Calculated properties

[DFT-HSE06] monoclinic hafnium oxide in P21/c, monoclinic, W atom occupying a Hf lattice site (WHf), charge -2, spin 1, about C1 symmetry, nucleus: Hf with 7 O at 2.01 to 2.27 Å, 3.19 Å from the atom with the most spin (remark: hardly checked against measurements for such a metal; this charge is never the stable one; the isotropic part lacks core polarization): isotropic component of the ¹⁷⁷Hf hyperfine tensor = 10.6 MHz, ¹⁷⁷Hf dipolar HFC A_dip (A∥ = A_iso + 2A_dip) = 0.28 MHz
[r2SCAN on HSE06 geometries] HfZrO4 in Pc, Ga on Hf's site, polar orthorhombic phase, Hf and Zr in alternate (001) planes, charge -2, spin 1/2, about C1 symmetry, nucleus: Hf with 7 O at 2.01 to 2.28 Å, 3.57 Å from the atom with the most spin (remark: this charge is never the stable one; the isotropic part lacks core polarization): isotropic component of the ¹⁷⁷Hf hyperfine tensor = 0.74 MHz, ¹⁷⁷Hf dipolar HFC A_dip (A∥ = A_iso + 2A_dip) = 0.64 MHz
[DD-PBE0 on HSE06 geometries] hafnon (hafnium silicate), defect pair of interstitial H and an O monovacancy (H_i–V_O), charge -2, spin 1/2, about C1 symmetry, nucleus: Hf with 1 H at 2.02 Å and 7 O at 2.09 to 2.33 Å, 3.13 Å from the atom with the most spin (remark: hardly checked against measurements for such a metal; the orbital term is left out, and may be large; the isotropic part lacks core polarization): isotropic component of the ¹⁷⁷Hf hyperfine tensor = 72.5 MHz, ¹⁷⁷Hf dipolar HFC A_dip (A∥ = A_iso + 2A_dip) = 7.81 MHz